DFT results

With PET-OMat-S (machine-learned potential), we obtain for Ti2Nb4Mo8AlAg (C2/m, No. 12) a heat of formation of 0.07 eV per atom.

With MACE-MPA-0 (machine-learned potential), we obtain for an isolated sheet of Ni2PTe2 (P63/mmc, No. 194) (1-layer-thick film) (remark: doubtful: it includes the strain energy of another functional's geometry) a heat of formation of -0.26 eV per atom.

Calculations on Ni3Si (Pm-3m) with PBEsol yield a heat of formation of -0.53 eV per atom. Measurements on it find a formation enthalpy of -35.5 kcal/mol (298 K).

Calculations on intermetallic BaPdAgZn (R3m, No. 160) with MACE-MPA-0 (machine-learned potential) yield a heat of formation of -0.40 eV per atom.

Calculations on MgPd3P (magnesium palladium phosphide) (P21/m, No. 11) with vdW-DF-C09 (remark: doubtful: it includes the strain energy of another functional's geometry) yield a heat of formation of -0.55 eV per atom.

Calculations on MgLa2IrRh2Ga4 (I212121, No. 24) with PBEsol yield a heat of formation of -0.65 eV per atom.

Calculations on Zr2S3 (R-3) with HSE06 (remark: doubtful: it includes the strain energy of another functional's geometry) yield a heat of formation of -1.76 eV per atom.

Calculations on Pb2AuI7 (lead gold iodide) (P-1, No. 2) with PBEsol yield a heat of formation of -0.61 eV per atom.

With SG4, we obtain for MgPdF6 (R-3) (remark: doubtful: it includes the strain energy of another functional's geometry) a heat of formation of -2.05 eV per atom.

Calculations on Al2B2PSbAs2 (P1, No. 1) with r2SCAN yield a heat of formation of -0.01 eV per atom.

Calculations on HfTaGe (hafnium tantalum germanide) (Pnma, No. 62) with BEEF-vdW yield a heat of formation of -0.54 eV per atom.

With rSCAN, we obtain for ordered LiAl0.25Ga0.75Se2 (I-4m2, No. 119) (remark: doubtful: it includes the strain energy of another functional's geometry) a heat of formation of -1.09 eV per atom.

Calculations on BiRhBr6 (bismuth rhodium bromide) (C2, No. 5) with r²SCAN+rVV10 (remark: doubtful: it includes the strain energy of another functional's geometry) yield a heat of formation of -0.88 eV per atom.

Calculations on intermetallic Ru3RhPt (P3m1, No. 156) with TM (remark: doubtful: it includes the strain energy of another functional's geometry) yield a heat of formation of 0.03 eV per atom.

Calculations on intermetallic MnAuAg (I4mm, No. 107) with MS-PBEl (remark: doubtful: it includes the strain energy of another functional's geometry) yield a heat of formation of -0.17 eV per atom.

With r2SCAN, we obtain for MgHg2S3 (magnesium mercury sulfide) (Cm, No. 8) a heat of formation of -0.70 eV per atom.